Q: What does r2SCAN + SOC + Boltzmann transport with a constant mean free path give for Lu5Ge3 [P63/mcm, no. 193] (r2SCAN structure) (remark: the same calculation in r2SCAN missed its lab check)?
A: The normal Hall coefficient at 295 K (low field along a, negative for n-type conduction) is -7.48 ×10⁻¹⁰ m³/C, the low-field ordinary Hall coeff. (295 K, B ∥ c, n-type negative) is -21.3 ×10⁻¹⁰ m³/C and the ordinary Hall coefficient R_0 in the weak-field limit at 295 K, averaged over directions (negative for electron-like carriers) is -12.1 ×10⁻¹⁰ m³/C.

Task: estimate the HSE06 on r2SCAN geometries result for an O atom (bonded to 2 In and 2 Ga at 1.86 to 2.40 Å) in amorphous InGaZnO4 cooled from the melt at 3 K/ps (defect-free, quenched sample 4) (remark: such values missed their lab check; a learned potential made the glass).
Answer: oxygen-17 quadrupolar coupling C_Q 4.55 MHz

Q: What does optB88-vdW//rev-vdW-DF2 give for the step Al(CH3CH(CH2)CH3)F2* → AlF2* + CH3CH(CH2)CH3* on the Al/Rh-terminated RhAl(110) surface (remark: the same calculation in rev-vdW-DF2 missed its lab check)?
A: The reaction barrier measured from the adsorbed reactant is 0.53 eV and the apparent activation barrier, referenced to the gas-phase reactant is -1.61 eV.

Q: What does ωB97M-V//ωB97X-D3(BJ) give for gaseous TiCl3(OAc) (name: (acetato)trichlorotitanium)?
A: The Ti 3d character of the excess-electron orbital in the relaxed anion is 75 %, the Cl 3p character of the excess-electron orbital in the relaxed anion is 15 %, the contribution from outside the free atoms' occupied shells to the extra electron's orbital in the optimised anion is 8 % and the excess-electron orbital RMS radius (optimised anion) is 1.3 Å.

Task: estimate the scalar-relativistic Hartree-Fock result for the Br–In pair (neutral atoms, isolated) (lowest electronic state found, spin-unrestricted) (remark: unlike r2SCAN's).
Answer: N_α − N_β at R = 0.6 Å 0.00

Q: What does HSE06 on r2SCAN+rVV10 geometries give for Pca2₁ Hf0.5Zr0.5O2 with 12.5% Yb on cation sites, compensated by vacancies on 3.12% of O sites (stress-free, one quasi-random Hf14Zr14Yb4O62 cell, uniform polarization reversal with oxygen crossing the cation planes, through Pbcm) (remark: not checked against measurements)?
A: The ferroelectric switching barrier is 192.7 meV per formula unit.

Q: What does HSE06 on r2SCAN geometries give for an In atom (bonded to 6 O; 3.94 Å from the defect) at interstitial H (charge +1; as a hydroxyl; nearest metals Zn at 2.4 Å, Zn at 2.4 Å, In at 2.6 Å, Zn at 2.8 Å and Zn at 2.9 Å) in amorphous phase of In-Ga-Zn-O with 3:1:1 cation stoichiometry (remark: such values missed their lab check, which had only other elements; a learned potential made the glass)?
A: The QCC C_Q for In-115 is 193 MHz.

Task: estimate the PBEsol on r2SCAN+rVV10 geometries result for an m-ZrO2 (110) slab in vacuum (P21/c, 8 cation layers) (with 3 × (O replaced by NH) on each face per 39 Å² cell) (remark: not checked against measurements; sensitive to the arrangement of H).
Answer: abs(E_vac(top face) − E_vac(bottom face)) 0.00 eV

Q: What does DD-RSH-CAM give for Ru on Al's site in ScAl7N8 [Cm] (an ordered alloy, on the 2a site with 4 N neighbours at a mean 1.91 Å) (remark: less sure for a partly filled d or f shell)?
A: The transition level ε(2+/+) measured from the VBM is 1.43 eV, the transition level ε(2+/+) measured down from the CBM is 4.58 eV, the transition level ε(+/0) measured from the VBM is 3.02 eV, the transition level ε(+/0) measured down from the CBM is 3.00 eV, the transition level ε(0/-) measured from the VBM is 3.51 eV and the transition level ε(0/-) measured down from the CBM is 2.50 eV.

Task: estimate the B2GP-PLYP-D3(BJ)//ωB97X-D3(BJ) result for the splitting of a free ZnF2 molecule into neutral ZnF and F fragments (remark: not checked against measurements).
Answer: bond dissociation energy (BDE) at 0 K 5.08 eV

Task: estimate the transition-state theory on rev-vdW-DF2//r2SCAN+rVV10 result for the reaction SiMe2(NMe2)2 → SiMe2(NMe2)* + NMe2* (SiMe2(NMe2)2 = bis(dimethylamino)dimethylsilane) on a-Ta2O5 slab with 4.7 surface OH per nm² (1.27 nm² cell, gas at 10 Pa) (remark: this method missed its lab check on sticking probabilities; one patch of a glass that a learned potential made; the product can fall back, so it assumes a further step that takes 1 s; the slab has a lower form; with estimated vibrations).
Answer: log10(r_net / s⁻¹) per site at 150 °C, competing reactions neglected -1.0, log10(r_net / s⁻¹) per site at 250 °C, competing reactions neglected -3.4, log10(r_net / s⁻¹) per site at 350 °C, competing reactions neglected -5.2 and log10(r_net / s⁻¹) per site at 450 °C, competing reactions neglected -6.5

Q: What does LAK on r2SCAN geometries give for an O atom (bonded to 2 Ga and 1 Zn at 1.82 to 1.97 Å) in amorphous In-Ga-Zn oxide (In:Ga:Zn = 2:2:1) (defect-free, quenched sample 6) (remark: such values missed their lab check; a learned potential made the glass)?
A: The oxygen-17 quadrupolar coupling C_Q is 4.58 MHz.